Q: What does PBEsol+DMFT give for the Zn_Co defect (3-fold site) in B₆Co₂₁Mn₂ (space group Fm3̄m, no. 225) (1 in 21)?
A: The maximum PM-phase persistent d-shell moment is 3.552 μ_B and the largest unscreened (instantaneous) d-shell local moment is 3.719 μ_B.

Q: What does r2SCAN meta-GGA give for Fe₂NbP₂Zr (space group Pmn2₁, no. 31)?
A: The volume is 13.2 Å³ per atom.